Computed values

With rev-vdW-DF2, we obtain for CHCC adsorbed on Mo(111) a d_min(C–Mo), adsorbate C to surface Mo of 2.13 angstrom, an intramolecular C–C bond length of the adsorbed species of 1.39 angstrom and an adsorbate C–H bond length of 1.09 angstrom.